Relaxed structures from a DFT study of these cases:
- the etch step (*Ge)GeBr3 + Br2(g) → *GeBr + GeBr4(g) (Br2 breaking the last Ge-Ge back bond; once the site has reacted with 2 HBr) on Ge(111), with one H on each top Ge atom
- the etch step Br2(g) → Br (on a further Ge and a further Ge) + Br (on a further H), with the surface's Ge-Ge and Ge-H parted, which frees HBr (the first reaction of Br2 near the Ge-Ge back bond of (*Ge)GeBr3; once the site has reacted with 2 HBr) on Ge(111), with one H on each top Ge atom

They can include metastable forms and reference structures, such as a clean host or a free molecule. Learned potentials proposed many of the starting structures, and made any amorphous part.

A slab (Br3Ge54H19), relaxed in r2SCAN+rVV10 with the first 27 atoms held:
76
Lattice="11.9997 0 0 -5.9999 10.3921 0 0 0 25" pbc="T T F"
H 0 0 6
H 4 0 6
H 8 0 6
H -2 3.464 6
H 2 3.464 6
H 6 3.464 6
H -4 6.928 6
H 0 6.928 6
H 4 6.928 6
Ge 0 0 7.541
Ge 4 0 7.541
Ge 8 0 7.541
Ge -2 3.464 7.541
Ge 2 3.464 7.541
Ge 6 3.464 7.541
Ge -4 6.928 7.541
Ge 0 6.928 7.541
Ge 4 6.928 7.541
Ge 0 2.309 8.358
Ge 4 2.309 8.358
Ge 8 2.309 8.358
Ge -2 5.773 8.358
Ge 2 5.773 8.358
Ge 6 5.773 8.358
Ge -4 9.237 8.358
Ge 0 9.237 8.358
Ge 4 9.237 8.358
Ge -0.006 2.303 10.791
Ge 8.008 2.303 10.791
Ge 4.002 2.371 10.828
Ge -1.999 5.753 10.794
Ge 1.997 5.777 10.818
Ge 6.006 5.778 10.818
Ge -3.975 9.239 10.762
Ge -0.018 9.235 10.762
Ge 4.003 9.227 10.795
Ge 5.991 1.15 11.549
Ge 10.003 1.138 11.619
Ge 2.014 1.153 11.551
Ge 0.004 4.605 11.629
Ge 8.001 4.604 11.631
Ge -1.996 8.064 11.587
Ge 1.971 8.097 11.58
Ge 6.039 8.098 11.579
Ge 4.003 4.702 11.791
Ge 2.002 1.066 13.955
Ge 6.005 1.067 13.953
Ge -1.994 8.033 14.013
Ge 1.89 8.076 13.999
Ge 6.121 8.071 13.998
Ge 10.004 1.105 14.061
Ge 0 4.576 14.073
Ge 8.009 4.573 14.075
Ge 4.005 4.472 14.368
H 4.893 7.241 14.38
H 3.122 7.258 14.389
Ge -3.952 6.888 14.84
Ge -0.034 6.89 14.839
Ge -1.995 10.343 14.778
Ge 6.018 10.348 14.822
Ge 1.988 10.353 14.819
Ge 1.922 3.301 14.876
Ge 6.086 3.3 14.876
Ge 10.007 3.411 14.852
H 7.883 0.026 16.348
H -1.992 10.382 16.317
H 0.127 0.023 16.351
H 1.793 3.071 16.383
H 6.217 3.065 16.382
H 10.01 3.415 16.392
H -3.922 6.957 16.372
H -0.056 6.955 16.372
Ge 4.006 5.941 16.625
Br 4.003 8.265 17.04
Br 2.177 5.345 17.972
Br 5.856 5.359 17.951

A slab (Br3Ge54H19), relaxed in r2SCAN+rVV10 with the first 27 atoms held:
76
Lattice="11.9997 0 0 -5.9999 10.3921 0 0 0 25" pbc="T T F"
H 0 0 6
H 4 0 6
H 8 0 6
H -2 3.464 6
H 2 3.464 6
H 6 3.464 6
H -4 6.928 6
H 0 6.928 6
H 4 6.928 6
Ge 0 0 7.541
Ge 4 0 7.541
Ge 8 0 7.541
Ge -2 3.464 7.541
Ge 2 3.464 7.541
Ge 6 3.464 7.541
Ge -4 6.928 7.541
Ge 0 6.928 7.541
Ge 4 6.928 7.541
Ge 0 2.309 8.358
Ge 4 2.309 8.358
Ge 8 2.309 8.358
Ge -2 5.773 8.358
Ge 2 5.773 8.358
Ge 6 5.773 8.358
Ge -4 9.237 8.358
Ge 0 9.237 8.358
Ge 4 9.237 8.358
Ge -0.016 2.319 10.795
Ge 3.989 2.292 10.763
Ge 7.999 2.318 10.791
Ge -2.008 5.77 10.791
Ge 2.003 5.765 10.819
Ge 5.994 5.777 10.795
Ge 0.054 9.206 10.828
Ge 4.009 9.239 10.819
Ge -3.989 9.256 10.762
Ge 5.993 1.146 11.548
Ge -1.995 8.093 11.548
Ge 1.987 1.162 11.587
Ge 9.99 1.159 11.629
Ge -0.009 4.625 11.63
Ge 4 4.581 11.582
Ge 7.99 4.624 11.62
Ge 6.034 8.101 11.58
Ge 2.077 8.039 11.787
Ge 1.959 1.175 14.013
Ge 5.925 1.198 13.952
Ge 3.94 4.515 14.001
Ge -2.072 8.125 13.951
Ge 6.059 8.183 13.999
Ge 9.967 1.177 14.074
Ge -0.035 4.635 14.075
Ge 7.964 4.639 14.063
H 3.84 5.991 14.392
H 4.734 7.524 14.384
Ge 1.877 8.154 14.368
Ge -0.009 0.049 14.842
Ge 3.962 0.021 14.78
Ge 1.951 3.442 14.842
Ge 5.965 3.467 14.821
Ge -4.018 6.957 14.819
Ge 7.9 0.151 14.872
Ge 9.962 3.485 14.853
Ge -0.179 6.939 14.873
H 3.999 -0.001 16.319
H -3.904 7.018 16.349
H 0.065 0.037 16.374
H 7.765 0.381 16.378
H 5.97 3.338 16.35
H 1.998 3.382 16.374
H 9.969 3.481 16.393
H -0.447 6.942 16.379
Ge 3.156 7.414 16.608
Br 5.169 6.262 17.035
Br 1.728 6.111 17.936
Br 3.552 9.299 17.947

A slab (Br3Ge54H19), relaxed in r2SCAN+rVV10 with the first 27 atoms held:
76
Lattice="11.9997 0 0 -5.9999 10.3921 0 0 0 25" pbc="T T F"
H 0 0 6
H 4 0 6
H 8 0 6
H -2 3.464 6
H 2 3.464 6
H 6 3.464 6
H -4 6.928 6
H 0 6.928 6
H 4 6.928 6
Ge 0 0 7.541
Ge 4 0 7.541
Ge 8 0 7.541
Ge -2 3.464 7.541
Ge 2 3.464 7.541
Ge 6 3.464 7.541
Ge -4 6.928 7.541
Ge 0 6.928 7.541
Ge 4 6.928 7.541
Ge 0 2.309 8.358
Ge 4 2.309 8.358
Ge 8 2.309 8.358
Ge -2 5.773 8.358
Ge 2 5.773 8.358
Ge 6 5.773 8.358
Ge -4 9.237 8.358
Ge 0 9.237 8.358
Ge 4 9.237 8.358
Ge -0.002 2.313 10.775
Ge 4.013 2.306 10.768
Ge 7.995 2.319 10.79
Ge -2.009 5.77 10.792
Ge 2.007 5.768 10.818
Ge 5.986 5.781 10.801
Ge -3.986 9.225 10.763
Ge 0.046 9.211 10.846
Ge 4.011 9.234 10.815
Ge 2.01 1.144 11.512
Ge 6.002 1.151 11.598
Ge 9.999 1.164 11.584
Ge -0.007 4.617 11.598
Ge 3.997 4.595 11.622
Ge 7.985 4.626 11.615
Ge -1.994 8.08 11.598
Ge 6.024 8.097 11.61
Ge 2.074 8.042 11.782
Ge 1.985 1.144 13.905
Ge 5.934 1.218 14.026
Ge 9.988 1.19 14.007
Ge -0.033 4.61 14.027
Ge -2.087 8.1 14.025
Ge 6.023 8.186 14.042
Ge 3.911 4.528 14.058
Ge 7.953 4.642 14.056
Ge 1.826 8.19 14.358
H 3.799 5.982 14.526
H 4.705 7.537 14.469
Ge 3.953 0.021 14.796
Ge 0.015 0.089 14.782
Ge 1.923 3.371 14.784
Ge 9.96 3.484 14.819
Ge 7.951 0.182 14.869
Ge 5.952 3.501 14.858
Ge -0.175 6.887 14.882
Ge 7.938 6.946 14.852
H 3.908 0.048 16.334
H 0.144 0.237 16.299
H 1.863 3.144 16.295
H 8.008 0.389 16.386
H 5.973 3.456 16.394
H 9.987 3.459 16.359
H -0.321 6.768 16.404
H -4.009 6.955 16.388
Ge 2.797 7.604 16.692
Br 2.791 5.438 17.548
Br 4.824 8.402 17.527
Br 1.207 8.641 18.085

A slab (Br3Ge54H19), relaxed in r2SCAN+rVV10 with the first 27 atoms held:
76
Lattice="11.9997 0 0 -5.9999 10.3921 0 0 0 27.5" pbc="T T F"
H 0 0 6
H 4 0 6
H 8 0 6
H -2 3.464 6
H 2 3.464 6
H 6 3.464 6
H -4 6.928 6
H 0 6.928 6
H 4 6.928 6
Ge 0 0 7.541
Ge 4 0 7.541
Ge 8 0 7.541
Ge -2 3.464 7.541
Ge 2 3.464 7.541
Ge 6 3.464 7.541
Ge -4 6.928 7.541
Ge 0 6.928 7.541
Ge 4 6.928 7.541
Ge 0 2.309 8.358
Ge 4 2.309 8.358
Ge 8 2.309 8.358
Ge -2 5.773 8.358
Ge 2 5.773 8.358
Ge 6 5.773 8.358
Ge -4 9.237 8.358
Ge 0 9.237 8.358
Ge 4 9.237 8.358
Ge -0.004 2.314 10.775
Ge 4.011 2.306 10.767
Ge 7.994 2.32 10.79
Ge -2.011 5.772 10.791
Ge 2.005 5.767 10.817
Ge 5.985 5.781 10.801
Ge -3.988 9.227 10.764
Ge 0.044 9.212 10.846
Ge 4.01 9.236 10.814
Ge 2.009 1.146 11.512
Ge 6 1.153 11.596
Ge 9.998 1.165 11.585
Ge -0.009 4.618 11.595
Ge 3.996 4.594 11.619
Ge 7.984 4.628 11.615
Ge -1.996 8.082 11.598
Ge 6.023 8.098 11.609
Ge 2.072 8.043 11.78
Ge 1.985 1.149 13.905
Ge 5.932 1.221 14.023
Ge 9.987 1.193 14.008
Ge -0.036 4.612 14.023
Ge -2.09 8.103 14.025
Ge 6.023 8.191 14.042
Ge 3.911 4.532 14.055
Ge 7.951 4.645 14.056
Ge 1.823 8.191 14.354
H 3.801 5.989 14.513
H 4.705 7.543 14.472
Ge 3.953 0.023 14.795
Ge 0.017 0.095 14.782
Ge 1.921 3.377 14.783
Ge 9.958 3.487 14.819
Ge 7.949 0.184 14.866
Ge 5.951 3.504 14.856
Ge -0.178 6.887 14.879
Ge 7.937 6.948 14.853
H 3.908 0.051 16.333
H 0.149 0.247 16.299
H 1.858 3.155 16.295
H 8.001 0.39 16.384
H 5.971 3.454 16.393
H 9.985 3.462 16.358
H -0.324 6.762 16.401
H -4.012 6.957 16.389
Ge 2.802 7.612 16.686
Br 2.844 5.446 17.541
Br 4.805 8.455 17.531
Br 1.195 8.622 18.075

A slab (Br5Ge54H19), relaxed in r2SCAN+rVV10 with the first 27 atoms held:
78
Lattice="11.9997 0 0 -5.9999 10.3921 0 0 0 27.5" pbc="T T F"
H 0 0 6
H 4 0 6
H 8 0 6
H -2 3.464 6
H 2 3.464 6
H 6 3.464 6
H -4 6.928 6
H 0 6.928 6
H 4 6.928 6
Ge 0 0 7.541
Ge 4 0 7.541
Ge 8 0 7.541
Ge -2 3.464 7.541
Ge 2 3.464 7.541
Ge 6 3.464 7.541
Ge -4 6.928 7.541
Ge 0 6.928 7.541
Ge 4 6.928 7.541
Ge 0 2.309 8.358
Ge 4 2.309 8.358
Ge 8 2.309 8.358
Ge -2 5.773 8.358
Ge 2 5.773 8.358
Ge 6 5.773 8.358
Ge -4 9.237 8.358
Ge 0 9.237 8.358
Ge 4 9.237 8.358
Ge -0.009 2.321 10.787
Ge 3.99 2.316 10.773
Ge 7.997 2.315 10.789
Ge -2.003 5.764 10.794
Ge 1.996 5.771 10.825
Ge 5.987 5.776 10.793
Ge -3.974 9.235 10.753
Ge 0.048 9.219 10.837
Ge 4.017 9.24 10.813
Ge 1.994 1.141 11.537
Ge 5.986 1.161 11.57
Ge 9.999 1.164 11.609
Ge -0.007 4.621 11.647
Ge 3.991 4.609 11.631
Ge 7.984 4.622 11.604
Ge -1.986 8.08 11.575
Ge 6.042 8.096 11.563
Ge 2.076 8.05 11.777
Ge 1.941 1.099 13.939
Ge 5.904 1.219 13.983
Ge 9.985 1.185 14.043
Ge 7.957 4.628 14.039
Ge -2.071 8.099 13.991
Ge 6.027 8.138 13.975
Ge 3.901 4.5 14.069
Ge -0.029 4.608 14.1
H 4.71 7.44 14.317
Ge 1.833 8.208 14.349
H 3.76 5.935 14.601
Ge 3.946 0.008 14.785
Ge 11.976 0.003 14.808
Ge 7.914 0.198 14.845
Ge 1.927 3.328 14.814
Ge 5.957 3.491 14.85
Ge 7.959 6.934 14.811
Ge 9.945 3.482 14.851
Ge -0.164 6.917 14.91
H 0.086 0.006 16.333
H 3.939 0.02 16.324
H 1.957 3.086 16.322
H -3.96 6.962 16.345
H 7.869 0.435 16.352
H 5.987 3.421 16.385
H 9.904 3.48 16.385
H -0.346 6.927 16.435
Ge 2.939 7.491 16.652
Br 5.179 7.39 17.311
Br 2.11 5.513 17.585
Br 2.028 8.967 18.308
Br 10.096 0.734 18.39
Br -0.21 2.357 18.437

A slab (BrGe53H19), relaxed in r2SCAN+rVV10 with the first 27 atoms held:
73
Lattice="11.9997 0 0 -5.9999 10.3921 0 0 0 27.5" pbc="T T F"
H 0 0 6
H 4 0 6
H 8 0 6
H -2 3.464 6
H 2 3.464 6
H 6 3.464 6
H -4 6.928 6
H 0 6.928 6
H 4 6.928 6
Ge 0 0 7.541
Ge 4 0 7.541
Ge 8 0 7.541
Ge -2 3.464 7.541
Ge 2 3.464 7.541
Ge 6 3.464 7.541
Ge -4 6.928 7.541
Ge 0 6.928 7.541
Ge 4 6.928 7.541
Ge 0 2.309 8.358
Ge 4 2.309 8.358
Ge 8 2.309 8.358
Ge -2 5.773 8.358
Ge 2 5.773 8.358
Ge 6 5.773 8.358
Ge -4 9.237 8.358
Ge 0 9.237 8.358
Ge 4 9.237 8.358
Ge -0.013 2.317 10.794
Ge 3.993 2.279 10.769
Ge 7.991 2.314 10.792
Ge -2.009 5.778 10.792
Ge 2.006 5.762 10.808
Ge 5.996 5.776 10.788
Ge 0.055 9.205 10.84
Ge 4.013 9.237 10.808
Ge -3.978 9.259 10.768
Ge 5.995 1.146 11.592
Ge 1.984 1.163 11.611
Ge 9.988 1.159 11.613
Ge -0.01 4.627 11.613
Ge 4.004 4.574 11.558
Ge 7.991 4.623 11.609
Ge -1.995 8.091 11.592
Ge 6.041 8.102 11.558
Ge 2.084 8.034 11.761
Ge 5.921 1.223 14.016
Ge 3.943 4.537 13.965
Ge 7.961 4.641 14.048
Ge -2.1 8.116 14.016
Ge 6.041 8.173 13.965
Ge 1.944 1.187 14.05
Ge 9.959 1.178 14.052
Ge -0.041 4.642 14.052
Ge 1.781 8.208 14.302
H 3.903 5.997 14.372
H 4.755 7.479 14.37
Ge 3.948 0.029 14.816
Ge 11.963 0.031 14.833
Ge 1.955 3.48 14.833
Ge 5.947 3.506 14.819
Ge 9.961 3.486 14.833
Ge 7.935 6.952 14.819
Ge 7.904 0.16 14.88
Ge -0.188 6.93 14.88
Br 3.009 7.499 16.275
H 3.976 0.013 16.357
H 7.891 0.256 16.414
H 1.996 3.481 16.37
H 5.935 3.478 16.358
H 9.971 3.481 16.375
H -0.277 6.894 16.414
H 7.953 6.976 16.358
H 5.983 10.387 16.37

A slab (Br3Ge54H19), relaxed in r2SCAN+rVV10 with the first 27 atoms held:
76
Lattice="11.9997 0 0 -5.9999 10.3921 0 0 0 30" pbc="T T F"
H 0 0 6
H 4 0 6
H 8 0 6
H -2 3.464 6
H 2 3.464 6
H 6 3.464 6
H -4 6.928 6
H 0 6.928 6
H 4 6.928 6
Ge 0 0 7.541
Ge 4 0 7.541
Ge 8 0 7.541
Ge -2 3.464 7.541
Ge 2 3.464 7.541
Ge 6 3.464 7.541
Ge -4 6.928 7.541
Ge 0 6.928 7.541
Ge 4 6.928 7.541
Ge 0 2.309 8.358
Ge 4 2.309 8.358
Ge 8 2.309 8.358
Ge -2 5.773 8.358
Ge 2 5.773 8.358
Ge 6 5.773 8.358
Ge -4 9.237 8.358
Ge 0 9.237 8.358
Ge 4 9.237 8.358
Ge -0.004 2.314 10.775
Ge 4.011 2.306 10.767
Ge 7.994 2.32 10.79
Ge -2.011 5.772 10.791
Ge 2.005 5.767 10.817
Ge 5.985 5.781 10.801
Ge -3.988 9.227 10.764
Ge 0.044 9.212 10.846
Ge 4.01 9.236 10.814
Ge 2.009 1.146 11.512
Ge 6 1.153 11.596
Ge 9.998 1.165 11.585
Ge -0.009 4.618 11.595
Ge 3.996 4.594 11.619
Ge 7.984 4.628 11.615
Ge -1.996 8.082 11.598
Ge 6.023 8.098 11.609
Ge 2.072 8.043 11.78
Ge 1.985 1.149 13.905
Ge 5.932 1.221 14.023
Ge 9.987 1.193 14.008
Ge -0.036 4.612 14.023
Ge -2.089 8.103 14.025
Ge 6.023 8.191 14.042
Ge 3.911 4.532 14.055
Ge 7.951 4.645 14.056
Ge 1.823 8.191 14.354
H 3.801 5.989 14.514
H 4.706 7.543 14.472
Ge 3.953 0.023 14.795
Ge 0.017 0.095 14.782
Ge 1.921 3.377 14.783
Ge 9.958 3.487 14.819
Ge 7.949 0.184 14.866
Ge 5.951 3.504 14.856
Ge -0.178 6.887 14.879
Ge 7.937 6.948 14.853
H 3.908 0.051 16.333
H 0.149 0.246 16.299
H 1.858 3.155 16.295
H 8.001 0.39 16.384
H 5.972 3.454 16.393
H 9.985 3.462 16.358
H -0.324 6.762 16.401
H -4.012 6.957 16.389
Ge 2.802 7.612 16.686
Br 2.844 5.446 17.541
Br 4.805 8.455 17.531
Br 1.195 8.622 18.075

A slab (Br5Ge54H19), relaxed in r2SCAN+rVV10 with the first 27 atoms held:
78
Lattice="11.9997 0 0 -5.9999 10.3921 0 0 0 30" pbc="T T F"
H 0 0 6
H 4 0 6
H 8 0 6
H -2 3.464 6
H 2 3.464 6
H 6 3.464 6
H -4 6.928 6
H 0 6.928 6
H 4 6.928 6
Ge 0 0 7.541
Ge 4 0 7.541
Ge 8 0 7.541
Ge -2 3.464 7.541
Ge 2 3.464 7.541
Ge 6 3.464 7.541
Ge -4 6.928 7.541
Ge 0 6.928 7.541
Ge 4 6.928 7.541
Ge 0 2.309 8.358
Ge 4 2.309 8.358
Ge 8 2.309 8.358
Ge -2 5.773 8.358
Ge 2 5.773 8.358
Ge 6 5.773 8.358
Ge -4 9.237 8.358
Ge 0 9.237 8.358
Ge 4 9.237 8.358
Ge -0.014 2.316 10.787
Ge 3.985 2.307 10.773
Ge 7.996 2.318 10.787
Ge -2.005 5.77 10.793
Ge 1.999 5.771 10.823
Ge 5.992 5.775 10.796
Ge -3.975 9.246 10.755
Ge 0.052 9.218 10.832
Ge 4.013 9.235 10.815
Ge 1.984 1.148 11.566
Ge 5.99 1.159 11.561
Ge 9.991 1.158 11.609
Ge -0.008 4.619 11.628
Ge 3.994 4.6 11.616
Ge 7.99 4.622 11.616
Ge -1.984 8.089 11.566
Ge 6.046 8.101 11.563
Ge 2.074 8.047 11.786
Ge 1.936 1.113 13.982
Ge 5.909 1.218 13.97
Ge 9.966 1.17 14.044
Ge 3.91 4.494 14.049
Ge -2.053 8.119 13.977
Ge 6.05 8.138 13.976
Ge -0.029 4.611 14.072
Ge 7.966 4.633 14.056
H 4.732 7.436 14.305
Ge 1.845 8.181 14.366
H 3.764 5.943 14.536
Ge 3.955 0.022 14.787
Ge 11.958 0 14.826
Ge 1.926 3.361 14.827
Ge 5.963 3.487 14.848
Ge 9.962 3.471 14.844
Ge -4.008 6.946 14.81
Ge 7.899 0.175 14.862
Ge -0.17 6.905 14.898
H 3.964 0.051 16.319
H -3.898 6.991 16.338
H 7.83 0.421 16.369
H 1.952 3.216 16.35
H 5.977 3.392 16.381
H 9.966 3.457 16.383
H -0.415 6.879 16.406
H -5.991 10.385 16.363
Ge 3.089 7.4 16.624
Br 5.28 6.705 17.127
Br 1.891 5.729 17.733
Br 2.983 9.175 18.237
Br 0.014 9.039 18.427
Br -2.292 8.648 18.595

A slab (Br5Ge54H19), relaxed in r2SCAN+rVV10 with the first 27 atoms held:
78
Lattice="11.9997 0 0 -5.9999 10.3921 0 0 0 30" pbc="T T F"
H 0 0 6
H 4 0 6
H 8 0 6
H -2 3.464 6
H 2 3.464 6
H 6 3.464 6
H -4 6.928 6
H 0 6.928 6
H 4 6.928 6
Ge 0 0 7.541
Ge 4 0 7.541
Ge 8 0 7.541
Ge -2 3.464 7.541
Ge 2 3.464 7.541
Ge 6 3.464 7.541
Ge -4 6.928 7.541
Ge 0 6.928 7.541
Ge 4 6.928 7.541
Ge 0 2.309 8.358
Ge 4 2.309 8.358
Ge 8 2.309 8.358
Ge -2 5.773 8.358
Ge 2 5.773 8.358
Ge 6 5.773 8.358
Ge -4 9.237 8.358
Ge 0 9.237 8.358
Ge 4 9.237 8.358
Ge -0.013 2.316 10.787
Ge 3.986 2.306 10.773
Ge 7.997 2.316 10.787
Ge -2.003 5.769 10.792
Ge 2 5.771 10.822
Ge 5.994 5.774 10.796
Ge -3.974 9.245 10.754
Ge 0.054 9.217 10.832
Ge 4.014 9.234 10.814
Ge 1.985 1.147 11.566
Ge 5.991 1.158 11.561
Ge 9.993 1.156 11.609
Ge -0.006 4.619 11.629
Ge 3.994 4.599 11.615
Ge 7.992 4.622 11.615
Ge -1.982 8.088 11.565
Ge 6.047 8.1 11.562
Ge 2.076 8.046 11.787
Ge 1.939 1.112 13.981
Ge 5.913 1.216 13.97
Ge 9.968 1.168 14.044
Ge 3.913 4.494 14.048
Ge -2.05 8.116 13.976
Ge 6.05 8.136 13.976
Ge -0.026 4.611 14.072
Ge 7.969 4.631 14.055
H 4.732 7.436 14.306
Ge 1.847 8.18 14.365
H 3.767 5.942 14.534
Ge 3.958 0.02 14.784
Ge 1.93 3.36 14.827
Ge 5.965 3.486 14.846
Ge 9.965 3.47 14.842
Ge -4.006 6.945 14.808
Ge 5.962 10.391 14.825
Ge 7.903 0.173 14.865
Ge -0.167 6.906 14.899
H 3.968 0.048 16.316
H 1.957 3.214 16.35
H -3.897 6.989 16.336
H 7.833 0.416 16.372
H 5.98 3.391 16.379
H 9.97 3.455 16.382
H -0.412 6.88 16.407
H -5.988 10.383 16.361
Ge 3.09 7.402 16.626
Br 5.282 6.705 17.125
Br 1.896 5.729 17.737
Br 2.99 9.175 18.244
Br 0.02 9.038 18.416
Br -2.286 8.649 18.593

A slab (Br5Ge54H19), relaxed in r2SCAN+rVV10 with the first 27 atoms held:
78
Lattice="11.9997 0 0 -5.9999 10.3921 0 0 0 30" pbc="T T F"
H 0 0 6
H 4 0 6
H 8 0 6
H -2 3.464 6
H 2 3.464 6
H 6 3.464 6
H -4 6.928 6
H 0 6.928 6
H 4 6.928 6
Ge 0 0 7.541
Ge 4 0 7.541
Ge 8 0 7.541
Ge -2 3.464 7.541
Ge 2 3.464 7.541
Ge 6 3.464 7.541
Ge -4 6.928 7.541
Ge 0 6.928 7.541
Ge 4 6.928 7.541
Ge 0 2.309 8.358
Ge 4 2.309 8.358
Ge 8 2.309 8.358
Ge -2 5.773 8.358
Ge 2 5.773 8.358
Ge 6 5.773 8.358
Ge -4 9.237 8.358
Ge 0 9.237 8.358
Ge 4 9.237 8.358
Ge -0.001 2.317 10.776
Ge 4.004 2.307 10.77
Ge 7.994 2.324 10.789
Ge -2.011 5.766 10.793
Ge 2.005 5.769 10.818
Ge 5.987 5.775 10.803
Ge -3.987 9.224 10.762
Ge 0.048 9.214 10.837
Ge 4.014 9.236 10.813
Ge 2.004 1.139 11.52
Ge 5.998 1.152 11.581
Ge 9.999 1.167 11.577
Ge -0.006 4.62 11.609
Ge 3.993 4.597 11.628
Ge 7.984 4.627 11.634
Ge -1.987 8.08 11.582
Ge 6.025 8.092 11.606
Ge 2.074 8.047 11.776
Ge 1.974 1.125 13.916
Ge 5.925 1.225 14
Ge 9.991 1.199 13.997
Ge -0.029 4.611 14.043
Ge -2.072 8.104 14.001
Ge 6.029 8.168 14.036
Ge 3.906 4.52 14.066
Ge 7.953 4.642 14.084
Ge 1.822 8.214 14.345
H 3.775 5.969 14.549
H 4.726 7.493 14.469
Ge 3.96 0.016 14.787
Ge -0.004 0.068 14.785
Ge 1.921 3.353 14.79
Ge 9.965 3.485 14.834
Ge 7.964 6.958 14.848
Ge 7.947 0.207 14.852
Ge 5.945 3.493 14.863
Ge -0.167 6.897 14.887
H 3.929 0.035 16.325
H 0.092 0.19 16.31
H 1.869 3.11 16.299
H 7.994 0.429 16.367
H 5.942 3.38 16.391
H 10 3.442 16.371
H -0.32 6.818 16.412
H -3.947 7.014 16.377
Ge 2.777 7.599 16.693
Br 2.576 5.447 17.544
Br 4.904 8.205 17.574
Br 1.308 8.754 18.116
Br 6.358 5.659 18.369
Br 7.678 3.8 18.843

A slab (Br5Ge54H19), relaxed in r2SCAN+rVV10 with the first 27 atoms held:
78
Lattice="11.9997 0 0 -5.9999 10.3921 0 0 0 30" pbc="T T F"
H 0 0 6
H 4 0 6
H 8 0 6
H -2 3.464 6
H 2 3.464 6
H 6 3.464 6
H -4 6.928 6
H 0 6.928 6
H 4 6.928 6
Ge 0 0 7.541
Ge 4 0 7.541
Ge 8 0 7.541
Ge -2 3.464 7.541
Ge 2 3.464 7.541
Ge 6 3.464 7.541
Ge -4 6.928 7.541
Ge 0 6.928 7.541
Ge 4 6.928 7.541
Ge 0 2.309 8.358
Ge 4 2.309 8.358
Ge 8 2.309 8.358
Ge -2 5.773 8.358
Ge 2 5.773 8.358
Ge 6 5.773 8.358
Ge -4 9.237 8.358
Ge 0 9.237 8.358
Ge 4 9.237 8.358
Ge -0.024 2.328 10.785
Ge 4.001 2.286 10.755
Ge 7.994 2.317 10.795
Ge -2.01 5.777 10.792
Ge 2.009 5.761 10.816
Ge 5.995 5.779 10.797
Ge 0.054 9.198 10.833
Ge 4.006 9.235 10.823
Ge -3.993 9.252 10.767
Ge 1.983 1.175 11.542
Ge 5.997 1.134 11.566
Ge 9.988 1.159 11.626
Ge -0.01 4.631 11.621
Ge 4.007 4.571 11.57
Ge 7.991 4.626 11.623
Ge -1.998 8.095 11.571
Ge 6.028 8.101 11.6
Ge 2.077 8.031 11.795
Ge 1.972 1.231 13.947
Ge 5.921 1.18 13.98
Ge 3.967 4.528 13.986
Ge -2.083 8.136 13.983
Ge 6.071 8.211 14.025
Ge 10.001 1.194 14.077
Ge 7.966 4.642 14.066
Ge -0.033 4.656 14.06
H 3.913 6.017 14.328
Ge 1.891 8.12 14.392
H 4.733 7.604 14.457
Ge 3.915 0.046 14.772
Ge 0.044 0.095 14.824
Ge 7.932 0.129 14.843
Ge 1.963 3.482 14.824
Ge 5.977 3.454 14.822
Ge 7.975 6.955 14.845
Ge 9.973 3.502 14.853
Ge -0.187 6.942 14.897
H 0.179 0.137 16.348
H 3.797 0.08 16.298
H 5.982 3.316 16.349
H 7.846 0.394 16.389
H 2.004 3.406 16.357
H -2.013 3.495 16.393
H -0.441 6.878 16.403
H -3.922 7.004 16.375
Ge 3.195 7.412 16.621
Br 5.102 6.085 17.019
Br 0.29 9.842 17.572
Br 3.904 9.323 17.782
Br 1.729 6.316 18.076
Br -1.443 8.83 18.79

A slab (Br5Ge54H19), relaxed in r2SCAN+rVV10 with the first 27 atoms held:
78
Lattice="11.9997 0 0 -5.9999 10.3921 0 0 0 30" pbc="T T F"
H 0 0 6
H 4 0 6
H 8 0 6
H -2 3.464 6
H 2 3.464 6
H 6 3.464 6
H -4 6.928 6
H 0 6.928 6
H 4 6.928 6
Ge 0 0 7.541
Ge 4 0 7.541
Ge 8 0 7.541
Ge -2 3.464 7.541
Ge 2 3.464 7.541
Ge 6 3.464 7.541
Ge -4 6.928 7.541
Ge 0 6.928 7.541
Ge 4 6.928 7.541
Ge 0 2.309 8.358
Ge 4 2.309 8.358
Ge 8 2.309 8.358
Ge -2 5.773 8.358
Ge 2 5.773 8.358
Ge 6 5.773 8.358
Ge -4 9.237 8.358
Ge 0 9.237 8.358
Ge 4 9.237 8.358
Ge -0.012 2.318 10.787
Ge 4.006 2.283 10.755
Ge 8.001 2.315 10.793
Ge -2.009 5.772 10.787
Ge 2.009 5.764 10.815
Ge 5.995 5.779 10.796
Ge 0.044 9.202 10.832
Ge 4.002 9.239 10.823
Ge -4.005 9.252 10.773
Ge 6.003 1.137 11.567
Ge 1.998 1.172 11.567
Ge 9.997 1.161 11.627
Ge -0.006 4.624 11.608
Ge 4.007 4.57 11.562
Ge 7.992 4.625 11.616
Ge -2.008 8.089 11.559
Ge 6.014 8.097 11.615
Ge 2.068 8.037 11.789
Ge 2.005 1.231 13.983
Ge 5.943 1.18 13.978
Ge 3.978 4.547 13.976
Ge -0.028 4.641 14.043
Ge -2.099 8.129 13.968
Ge 6.063 8.223 14.048
Ge 9.993 1.184 14.07
Ge 7.973 4.64 14.057
H 3.929 6.038 14.306
Ge 1.841 8.166 14.373
H 4.734 7.629 14.535
Ge 3.959 0.026 14.787
Ge 0.053 0.116 14.827
Ge 1.981 3.5 14.827
Ge 5.981 3.46 14.809
Ge 9.978 3.493 14.842
Ge 7.962 6.949 14.846
Ge 7.938 0.159 14.899
Ge -0.202 6.928 14.864
H 3.933 0.001 16.319
H 5.995 3.344 16.338
H 0.189 0.164 16.351
H 7.841 0.392 16.406
H -2.001 3.497 16.382
H 2.013 3.461 16.363
H -0.457 6.862 16.369
H -3.946 6.985 16.379
Ge 3.14 7.477 16.624
Br 4.845 5.936 17.123
Br 3.979 9.351 17.739
Br 1.551 6.666 18.228
Br 0.18 9.312 18.41
Br 5.385 1.118 18.572
